Q: What does DFT-PBE give for willemite-II Si3N4 (space group I-43d) (-2.4% uniaxial strain along [111]) (remark: doubtful)?
A: The directionally averaged hole effective mass (harmonic mean) is 1.248 m0 and the E(ε) − E(0) is 9.058 meV/atom.

Q: What does DFT-PBEsol give for tetragonal ZrTiPb<sub>2</sub>O<sub>6</sub> (space group P4/mmm)?
A: The directionally averaged hole effective mass (harmonic mean) is 0.424 m0.